DFT results

| compound | space group | case | method | remark | result |
|---|---|---|---|---|---|
| Al5C3N | P63/mmc | - | DFT (r2SCAN) | - | powder SHG coefficient 0.00 pm/V; largest second-harmonic generation d coefficient for all-parallel polarisations 0.00 pm/V |
| orthorhombic BaPdSb$_{2}$ | Cmcm | - | DFT (r2SCAN) | - | T$_{c}$ assuming an effective Coulomb repulsion μ* of 0.10 0.24 K; T$_{c}$ assuming an effective Coulomb repulsion μ* of 0.16 0.00 K |
| orthorhombic MgGaMoO$_{4}$ | Imma | at 300 K | r2SCAN+U | - | phonon thermal conductivity in the a direction inside one 100 nm grain 13 W m⁻¹ K⁻¹; intragranular κ$_{lat}$ along the b axis (grain size 100 nm) 14 W m⁻¹ K⁻¹; phonon thermal conductivity in the c direction inside one 100 nm grain 12 W m⁻¹ K⁻¹ |
| LiSr2Al(CN2)4 | C2/c | - | DFT (r2SCAN) | - | frequency of the most intense IR-active phonon 2124 1/cm; integrated IR intensity (strongest peak) 11024 km/mol; summed IR intensity ΣI_IR 16283 km/mol; max. polar LO freq. 2267 1/cm |
| monoclinic ScGeF$_{7}$ | P2$_{1}$/m | mobile electrons | HSE06 + SOC | - | 900 K Seebeck coefficient when doped to 1e+18 carriers per cubic centimeter -733 uV/K; 900 K Seebeck coefficient when doped to 1e+19 carriers per cubic centimeter -535 uV/K; 900 K Seebeck coefficient when doped to 1e+20 carriers per cubic centimeter -337 uV/K; 900 K Seebeck coefficient when doped to 1e+21 carriers per cubic centimeter -148 uV/K |
| tetragonal Na$_{5}$Gd$_{4}$Si$_{4}$O$_{16}$F | I$\bar{4}$ | - | DFT (r2SCAN) | - | average vibrational frequency of the sodium atoms 162 1/cm; average vibrational frequency of the gadolinium atoms 143 1/cm; average vibrational frequency of the silicon atoms 597 1/cm; average vibrational frequency of the oxygen atoms 461 1/cm; average vibrational frequency of the fluorine atoms 255 1/cm |
| alpha-eucryptite (LiAlSiO$_{4}$) | R3 | - | DFT (r2SCAN) | signs depend on the cell's orientation | electronic contribution to the Pockels coefficient r$_{33}$ 0.01 pm/V; electronic contribution to the Pockels coefficient r$_{22}$ -0.01 pm/V; electronic contribution to the Pockels coefficient r$_{51}$ 0.00 pm/V; electronic contribution to the Pockels coefficient r$_{11}$ 0.00 pm/V; electronic contribution to the Pockels coefficient r$_{13}$ 0.00 pm/V; electronic contribution to the Pockels coefficient r$_{41}$ 0.00 pm/V |
| monoclinic SnNbO$_{4}$ | Cm | - | DFT (r2SCAN) | signs depend on the cell's orientation | d$_{11}$ -6.0 pC/N; d$_{12}$ 6.3 pC/N; d$_{13}$ 6.1 pC/N; d$_{15}$ 0.2 pC/N; d$_{24}$ 25.0 pC/N; d$_{26}$ 8.3 pC/N |
| LaAu2O4 | C2/c | at 600 K | DFT (r2SCAN) | - | phonon frequency below which 50% of the heat is carried 50 1/cm; phonon frequency below which 90% of the heat is carried 111 1/cm |
| tetragonal La$_{2}$AgCuO$_{2}$S$_{2}$ | P$\bar{4}$m2 | mobile electrons | r2SCAN + SOC | - | peak τ-scaled power factor σS²/τ at 300 K 2.5 ×10¹⁰ W/(m K² s); peak τ-scaled power factor σS²/τ at 600 K 6.3 ×10¹⁰ W/(m K² s); peak τ-scaled power factor σS²/τ at 900 K 10 ×10¹⁰ W/(m K² s) |
| orthorhombic Y$_{3}$RuO$_{7}$ | Amm2 | at 300 K | DFT (r2SCAN) | - | phonon frequency at 50% of cumulative κ$_{lat}$ (grain size 100 nm) 79 1/cm; phonon frequency at 90% of cumulative κ$_{lat}$ (grain size 100 nm) 339 1/cm |
| NaNd2RuO6 | P21/c | - | DFT (r2SCAN) | - | shortest Ru–O bond length 1.95 angstrom; shortest Na–O bond length 2.25 angstrom; shortest Nd–O bond length 2.34 angstrom |
| Ba2ScO3F | I4mm | electrons | HSE06 + SOC | - | peak τ-scaled power factor σS²/τ at 300 K 3.1 ×10¹⁰ W/(m K² s); peak τ-scaled power factor σS²/τ at 600 K 8.4 ×10¹⁰ W/(m K² s); peak τ-scaled power factor σS²/τ at 900 K 15 ×10¹⁰ W/(m K² s) |
| orthorhombic Fe$_{3}$Ni$_{4}$ | Immm | - | DFT (r2SCAN) | - | square root of the a-axis mean-square displacement of Fe at 298 K 0.074 angstrom; √⟨u_b²⟩ of Fe at 298 K 0.069 angstrom; rms thermal displacement of Fe atoms parallel to c at 298 K 0.068 angstrom; square root of the a-axis mean-square displacement of Ni at 298 K 0.070 angstrom; √⟨u_b²⟩ of Ni at 298 K 0.073 angstrom; rms thermal displacement of Ni atoms parallel to c at 298 K 0.067 angstrom |
| ordered CdTe<sub>0.25</sub>Se<sub>0.25</sub>S<sub>0.5</sub> | I-42m, no. 121 | positive charge carriers (holes) | r2SCAN + SOC | The undoped crystal's own electrons and holes change the coefficient by 10 μV/K or more up to 10¹⁸ per cm³ at 900 K, and the second set's often at heavier doping and lower temperature too. Those values hang on the gap, and on giving electrons and holes the same relaxation time. r2SCAN usually makes a gap too narrow. HSE06 gives these bands a gap of 1.44 eV | peak τ-scaled power factor σS²/τ at 300 K 7.4 ×10¹⁰ W/(m K² s); peak τ-scaled power factor σS²/τ at 600 K 28 ×10¹⁰ W/(m K² s); peak τ-scaled power factor σS²/τ at 900 K 50 ×10¹⁰ W/(m K² s) |
| orthorhombic RhPTe | Pbca | - | DFT (r2SCAN) | - | isochoric specific heat capacity (298 K) 0.257 J g⁻¹ K⁻¹ |